First-principles data

The reaction O-H* + MoCl5 → O-MoCl4* + HCl at a full inhibitor layer of methanesulfonic acid (bound by MeSO3H + OH* → CH3SO3* + H2O; 3.4 per nm²) on amorphous SiO2 with 4.1 OH per nm² (1.45 nm² cell, gas at 10 Pa) was studied in transition-state theory on optB88-vdW//r2SCAN+rVV10 (remark: not checked against measurements; a higher saddle may lie on the way; one patch of a glass that a learned potential made; the slab has a lower form; with estimated vibrations), where its log10 of the rate constant from the adsorbed state in s⁻¹ at 400 °C equals -5.9.